DFT results

When SiH2Cl2 on unpassivated amorphous InGaZnO4 (coverage 0.86 per nm², reacted: split into SiH2Cl (on O and Zn) and Cl (on Ga), 1 Si-Cl bond opened) is calculated with HSE06-D3//r2SCAN+rVV10 (remark: not checked against measurements; one small patch, and a learned potential made the glass; other products may be lower), the reactive adsorption energy from the gas (negative if exothermic) is -3.03 eV.